DFT (r2SCAN) predicts that RhCu2In (P4/mmm) (-1.2% uniaxial strain along [001]) has a mean transverse strain of 0.399 %. hybrid DFT (HSE06) gives As4Mg2Pb3Sn (Pm, #6) a volume of 26.2 Å³ per atom. r2SCAN+D3(BJ)-ATM predicts that H6K2Pd (Fm-3m, #225) has a static dielectric constant of 5.3. DFT (r2SCAN) gives As3B2GaInSb (Cm, #8) a volume of 20.3 Å³ per atom. DFT (r2SCAN) gives MgNaO2Rb (C2/c, #15) ((001)-plane biaxial strain: +3%) (remark: without LO-TO splitting) a highest zone-center phonon of 543 cm⁻¹. mBEEF predicts that AcK2SbSe4 (P2/m, #10) has a formation energy of -1.35 eV per atom. DFT (LDA) predicts that GaInO4Zn (R3m, #160) has a volume of 11.5 Å³ per atom. hybrid DFT (HSE06) gives Cr2InN3Y6 (C2/m, #12) (remark: not the ground state) a density of states within about 0.4 eV of the Fermi level of 0.465 states/eV per atom, a spin polarisation near the Fermi level of 6.87 %, a largest spin moment on one atom of 4.458 μB and an energy of mixing from Y2InN and Y2CrN in the R-3m structure of -6.449 meV/atom. DFT (LDA) gives PtS (P42/mmc) (+2% uniaxial strain along [100]) an energy relative to the unstrained cell of 3.505 meV/atom and a uniaxial stress, positive in tension of 3.131 GPa. rVV10 gives GaSb3Se4Te2 (R3m, #160) ((0001)-plane biaxial strain: +1.6%) a lowest optical phonon at the zone centre (negative if imaginary) of -27.64 cm⁻¹. DFT (PBEsol) predicts that NiPY (P6_3/mmc, #194) has a formation energy of -1.30 eV per atom. TASK predicts that LaVO4 (I41/a) has a calculated smallest direct gap of 3.977 eV. hybrid DFT (HSE06) gives CuO2P2Y2Zn (P-4m2, #115) (cell parameters taken from Y2CuZnAs2O2) a calculated band gap of 0.00 eV. DFT (r2SCAN) gives TiPd3 (I4/mmm) a lattice constant a of 3.904 Å, a lattice constant c of 7.790 Å, a density of 10.27 g/cm³, a mean distance to the nearest neighbour of 2.757 Å and a mean distance from Pd to its 12 nearest neighbours of 2.758 Å. r2SCAN+rVV10 gives ordered Mg0.25Zn0.75S0.75Se0.25 (Amm2, #38) a formation energy of -1.14 eV per atom. hybrid DFT (HSE06) gives CaCd2Te5Zn2 (R3m, #160) (uniaxial ε_[0001] = +1.5%, ε_⊥ = 0) a calculated smallest direct gap of 1.518 eV, an energy relative to the unstrained cell of 1.736 meV/atom and a uniaxial stress, positive in tension of 1.072 GPa.